Computed values

DFT (r2SCAN) gives an extra Ta atom in fluorosilicate glass (SiOF) with 7% F (charge +2, mean over cells' lowest sites) (remark: this method missed its lab check; the glass is a bond-switching model) a distance from Ta to its nearest neighbor of 1.83 angstrom.